Calculations on the recoil ejection of SiCl from the surface of (2×1)-reconstructed silicon (100) surface with one chlorine atom bonded to each dimer atom (50° off-normal (outward) kick at a random open azimuth on the entire SiCl unit, its Si 1.94 Å under the highest atom and 3-fold Si-Si bonded to the surface, 1.18 nm² surface cell at 0 K) with r2SCAN (remark: Bader's method divides the host's own bonds unreliably) yield a q_Bader of the kicked Si (before the kick) of 0.67 e and a mean Bader charge on the bonded Si neighbors before the kick of 0.28 e.